Simulation summary

Task: estimate the DFT (r2SCAN) result for PdZr2Se4 (space group #6).
Answer: calculated direct gap E_g^dir 0.55 eV